Simulation summary

PBEsol gives D019 Ni3Sn (+3% uniaxial strain along [11-20]) a density of states within about 0.2 eV of the Fermi energy of 0.627 states/eV per atom, an energy difference ΔE with respect to the unstrained lattice of 6.661 meV per atom and an axial stress under uniaxial loading (tensile positive) of 5.438 GPa. PBEsol gives MgLa2CrO6 (space group R-3) (+1.6% biaxial strain in the (0001) plane) a density of states within about 0.2 eV of the Fermi energy of 0.532 states/eV per atom, a spin polarization near the Fermi level of 100 %, a maximum spin magnetic moment on a single atom of 1.877 Bohr magnetons, an energy difference ΔE with respect to the unstrained lattice of 5.653 meV per atom and a mean in-plane normal stress in the tension-positive convention of 5.046 GPa. mBEEF predicts that Cu2PtAl3 (space group P4/mmm) has a density of states within about 0.2 eV of the Fermi energy of 0.237 states/eV per atom. revTPSS gives BaRuPF (space group P4/nmm) a density of states within about 0.2 eV of the Fermi energy of 0.278 states/eV per atom. vdW-DF gives Zr4B2SbS (space group P-6m2) a density of states within about 0.2 eV of the Fermi energy of 0.422 states/eV per atom. PBEsol gives Ti2VPtN (space group P4/mmm) (-0.5% biaxial strain in the (110) plane) a density of states within about 0.2 eV of the Fermi energy of 0.698 states/eV per atom, an energy difference ΔE with respect to the unstrained lattice of 0.967 meV per atom and a mean in-plane normal stress in the tension-positive convention of -2.224 GPa. HSE06 gives Pd2FeCo (space group Imm2) (on the lattice of Mn2FeCo) a density of states within about 0.2 eV of the Fermi energy of 0.326 states/eV per atom, a spin polarization near the Fermi level of -48.48 % and a maximum spin magnetic moment on a single atom of 3.264 Bohr magnetons. vdW-DF3-opt1 gives Sc2PdGa2 (space group Amm2) a density of states within about 0.2 eV of the Fermi energy of 0.686 states/eV per atom.